First-principles data

Cs2RbGaF6 in Fm-3m, cubic, point defect V_Rb[0], 40 atoms per supercell by DSH → theoretical width of the largest electronic gap close to EF 9.335 eV, theoretical HOMO-LUMO gap 1.928 eV, net magnetic moment of the simulation cell (spin only) 1 Bohr magnetons, maximum site-projected spin moment 0.447 Bohr magnetons
Sc5InGaN7 in R3m, Ti substituting for Sc (site 3 of 5), 20% Ti by HSE06 → theoretical width of the largest electronic gap close to EF 0.384 eV, theoretical HOMO-LUMO gap 0.000 eV
Ag2GaAlSe4 in I-4 by PBEsol → theoretical width of the largest electronic gap close to EF 0.619 eV, theoretical HOMO-LUMO gap 0.619 eV
ordered CdSiP1.5As0.5 in C2, monoclinic, point defect Sn_Si, 12.5% Sn-doped by B1WC → theoretical width of the largest electronic gap close to EF 2.013 eV, theoretical HOMO-LUMO gap 2.013 eV
MgMn2O8, point defect W_Mn in a sheet, on 1 of 6 sublattice sites by HSE06 (remark: doubtful: differences from other cells or methods may come from unequal k-meshes, smearings or other settings) → theoretical width of the largest electronic gap close to EF 2.086 eV, theoretical HOMO-LUMO gap 1.080 eV, maximum site-projected spin moment 0.643 Bohr magnetons
ZrSnSe4, sheet by HSE06 → theoretical width of the largest electronic gap close to EF 1.188 eV, theoretical HOMO-LUMO gap 1.188 eV
ordered Ga0.375Al0.625P0.125As0.875 in Pm, monoclinic by MVS → theoretical width of the largest electronic gap close to EF 2.046 eV, theoretical HOMO-LUMO gap 2.046 eV
BiAsSe3 in R3m by LDA → theoretical width of the largest electronic gap close to EF 0.388 eV, theoretical HOMO-LUMO gap 0.388 eV
CdZn2SeTe2 in C222, orthorhombic by evGW@r2SCAN → theoretical width of the largest electronic gap close to EF 0.776 eV, theoretical HOMO-LUMO gap 0.776 eV
K2Pd3Te4 in Fmmm, orthorhombic, point defect Se_Te, on 1 of 16 sublattice sites by r2SCAN → theoretical width of the largest electronic gap close to EF 0.385 eV, theoretical HOMO-LUMO gap 0.385 eV
CsGaBiH in P3m1, trigonal, point defect V_Cs[0], 36 atoms per supercell by HSE06 → theoretical width of the largest electronic gap close to EF 0.274 eV, theoretical HOMO-LUMO gap 0.000 eV
Ge3Si3N8 in P-6 by DSH → theoretical width of the largest electronic gap close to EF 5.645 eV, theoretical HOMO-LUMO gap 5.645 eV
Cs2RbInI4 in P2/m, monoclinic, point defect V_In[0], 32 atoms per supercell by HSEsol → theoretical width of the largest electronic gap close to EF 3.196 eV, net magnetic moment of the simulation cell (spin only) 1 Bohr magnetons, maximum site-projected spin moment 0.155 Bohr magnetons
InGaSSe in R3m by r2SCAN+D3(BJ) → theoretical width of the largest electronic gap close to EF 1.053 eV, theoretical HOMO-LUMO gap 1.053 eV
ordered Hf0.5Ti0.5GeO4 in Pm, monoclinic, point defect F_O (site 7 of 8), on 1 of 32 sublattice sites by HSE06 → theoretical width of the largest electronic gap close to EF 2.543 eV, theoretical HOMO-LUMO gap 1.204 eV, net magnetic moment of the simulation cell (spin only) 1 Bohr magnetons, maximum site-projected spin moment 0.354 Bohr magnetons
ordered Mg0.4Zn0.6S0.8Se0.2 in Cm, monoclinic by DD-r2SCANH → theoretical width of the largest electronic gap close to EF 4.060 eV, theoretical HOMO-LUMO gap 4.060 eV
YRhF6 in R-3, Pb substituting for Rh, 1 in 4 by HSE06 (remark: doubtful: it relaxed to a cell whose proportions differ from the given one's by over 8%) → theoretical width of the largest electronic gap close to EF 1.850 eV, theoretical HOMO-LUMO gap 1.078 eV, net magnetic moment of the simulation cell (spin only) 1 Bohr magnetons, maximum site-projected spin moment 0.280 Bohr magnetons
YSc3In2N6 in C2, monoclinic, point defect Hg_In (site 1 of 2), 25% Hg-doped by HSE06 → theoretical width of the largest electronic gap close to EF 1.845 eV, theoretical HOMO-LUMO gap 0.590 eV, net magnetic moment of the simulation cell (spin only) 1 Bohr magnetons, maximum site-projected spin moment 0.157 Bohr magnetons
zircon-type YVO4 by HSEsol → theoretical width of the largest electronic gap close to EF 4.374 eV, theoretical HOMO-LUMO gap 4.374 eV; vs experimental value: band gap = 3.8 eV
Y4Zr3O12 in P-1, triclinic, point defect S_O (site 1 of 6), on 1 of 24 sublattice sites by HSE06 → theoretical width of the largest electronic gap close to EF 4.997 eV, theoretical HOMO-LUMO gap 4.997 eV
MgCu2SnTe4 in I-42m, tetragonal by HSE06 (remark: doubtful) → theoretical width of the largest electronic gap close to EF 0.901 eV
3R-AgInO2, point defect Bi_Ag, on 1 of 7 sublattice sites by HSE06 → theoretical width of the largest electronic gap close to EF 0.944 eV, theoretical HOMO-LUMO gap 0.471 eV, net magnetic moment of the simulation cell (spin only) 2 Bohr magnetons; vs experimental value: undoped AgInO2 (α, delafossite, R-3m): band gap = 1.92 eV
SrAcO2I in I4mm, S substituting for I, 1 in 5 by HSE06 → theoretical width of the largest electronic gap close to EF 2.596 eV, theoretical HOMO-LUMO gap 1.484 eV, net magnetic moment of the simulation cell (spin only) 1 Bohr magnetons, maximum site-projected spin moment 0.498 Bohr magnetons
titanite-type CaGe2O5 in C2/c, monoclinic, point defect Cr_Ca, on 1 of 4 sublattice sites by HSE12 → theoretical width of the largest electronic gap close to EF 3.282 eV, theoretical HOMO-LUMO gap 3.282 eV, net magnetic moment of the simulation cell (spin only) 4 Bohr magnetons, maximum site-projected spin moment 3.362 Bohr magnetons